Calculated properties

According to optB88-vdW//rev-vdW-DF2, the reaction SiH4* → SiH3* + H* on Rh(111) precovered with 1.3 acac per nm² (1.57 nm² cell, acac: acetylacetonate) (remark: the same calculation in rev-vdW-DF2 missed its lab check on clean surfaces' barriers; the path may rise further; only an estimate, as no saddle converged; further bonds break past the saddle) has a transition-state energy relative to the gas-phase reactant of -0.25 eV.
According to PBEsol on HSE06 geometries, C on O's site in monoclinic ZrO2 (P21/c) (charge +1, spin 1/2, on the O site with 3 Zr at a mean 2.09 Å, about C1 symmetry, nucleus: Zr with 6 O at 2.08 to 2.26 Å and 1 C at 2.29 Å, 2.29 Å from the atom with the most spin) (remark: this charge is never the stable one; the isotropic part lacks core polarization) has a Zr-91 spin-dipolar hyperfine constant A_dip (A∥ = A_iso + 2A_dip) of -2.01 MHz.
According to DFT-HSE06, H_i near the interfaces of the HfO2/SiO2/Si(110) stack (1.7 Å into the amorphous SiO2 from interface 4, the lower (110) face of Si against SiO2, bonded to 1 O at charge +1, bonded to 2 Hf at charge -1) (remark: one site in one model; the H stays a proton, with its electrons on the stack's own atoms; a charge may be bound only by the small cell) has a total spin magnetization in charge state 0 of 1 μB, a nearest-neighbour distance of the H atom (H–O), q = 0 of 0.970 Å, a net atomic charge on the H atom from IAO population analysis, charge state 0 of 0.40 e and a largest atomic Hirshfeld spin population, on Si, charge state 0 of 0.40 μB.
According to transition-state theory on rev-vdW-DF2//r²SCAN+rVV10, the reaction MoO2Cl2 → MoO2Cl* + Cl* at a full inhibitor layer of trimethoxy(propyl)silane (bound by Si(nPr)(OMe)3 + H* → SiC5H13O2* + CH4O; 2.5 per nm²), less one molecule per cell, on a-HfO2 slab with 6.7 surface OH per nm² (1.19 nm² surface unit cell, gas-phase pressure of 10 Pa) (remark: not checked against measurements; from a constrained structure, not a true saddle; one patch of a glass that a learned potential made; with estimated vibrations) has a decadic logarithm of the rate coefficient in s⁻¹ for reaction out of the adsorbed state at 400 °C of 8.7.
At the DFT-HSE06 level, interstitial F in 2H-MoTe2 (P63/mmc) (with the pure elements as reservoirs) (remark: a lower state may be missing; not checked against measurements) shows a formation energy with the Fermi level at midgap of -1.62 eV, a favoured charge state with the Fermi energy at the middle of the band gap of -1 e, a ΔEf(q = +1) with the Fermi energy at the VBM of -1.43 eV and a ΔEf(q = -1) with the Fermi energy at the VBM of -1.01 eV.
At the HISS level, N occupying the oxygen site in amorphous 3:2:1 In-Ga-Zn oxide (on the oxygen site formerly bound to gallium at 1.88 Å, zinc at 1.98 Å and indium at 2.36 and 2.58 Å, Fermi energy at the conduction band edge, with respect to ½N2 and ½O2) (remark: a learned potential made the glass; not checked against measurements, and a related check on crystals missed; one site in one model) shows a formation energy in charge state +1 of 5.84 eV and a formation energy in charge state -1 of 3.04 eV.
According to LDA on r²SCAN+rVV10 geometries, Hf_Al at the 180° domain wall parallel to (10-10) in hexagonal wurtzite AlN (zigzag wall with the IDB* structure, biaxial strain ⊥ c = -2%, q = +1, wall area 92 Å²/defect) (remark: not checked against measurements; uncorrected for its images' field, which can attract the wall) has a binding energy between defect and domain wall, Eb > 0 for attraction of 0.020 eV and an absolute value of the defect energy difference between the two domains of 0.000 eV.
At the r²SCAN+rVV10 level, iPrOH adsorbed on 4H-SiC(0001), with one H on each top Si atom (non-dissociative adsorption, θ = 1.02 nm⁻²) shows a surface distortion energy of 0.00 eV, a distortion energy of the adsorbate, E_dist,ads of 0.00 eV, an adsorbate-surface interaction energy E_int at the adsorbed geometry of -0.25 eV and a nonlocal dispersion contribution to the adsorption energy of -0.19 eV.
At the DFT-HSE06 level, the H_{i}-P_{Si} complex in zinc blende SiGe (an ordered alloy, charge +1, spin 1/2, about C3v symmetry, nucleus: Ge with 1 H at 1.85 Å and 3 Si at 2.36 Å, with the most spin) (remark: this charge is never the stable one; the isotropic part lacks core polarization) shows a ⁷³Ge hyperfine principal value A1 (ordered by increasing magnitude) of -15.5 MHz, a principal HFCC A(⁷³Ge), intermediate in magnitude of -15.5 MHz and a ⁷³Ge principal hyperfine coupling constant (largest in magnitude) of -83.8 MHz.
At the RPBE//rev-vdW-DF2 level, TaNI on N-terminated ε-TaN(10-11) (remark: the same calculation in rev-vdW-DF2 missed its lab check) shows an E_f (vs. Ta(s), HI(g), NH3(g), H2(g)) of -2.31 eV.
According to CCSD(T)//ωB97X-D3(BJ), the gas-phase ion-pair formation e⁻ + GeH3Et → GeH2Et⁺ + H⁻ + e⁻ (remark: not checked against measurements) has a thermochemical threshold Eth(0 K) of 10.11 eV.
At the HSE06-D3(BJ)//r²SCAN+rVV10 level, MoF6 adsorbed on a full inhibitor layer of (dimethylamino)trimethylsilane (bound by SiMe3(NMe2) + H* → SiC3H9* + C2H7N; 2.7 per nm²) on a-Al2O3 slab with 7.2 surface OH per nm² (1.11 nm² of surface per supercell) (remark: not checked against measurements; one patch of a glass that a learned potential made; the slab has a lower form) shows an energy change on adsorption of the intact molecule (negative if bound) of -0.50 eV.